Calculated properties

Compound; Space group; Functional; R2SCAN gap without the coupling [eV]
MoN6Th3; Cmc21; r2SCAN; 2.47
Ag6Cl5F; C2/m; r2SCAN; 1.07
C2H7N3O3; Pna21; r2SCAN; 3.08
Ba2GaInSe5; Cmc21; r2SCAN; 1.48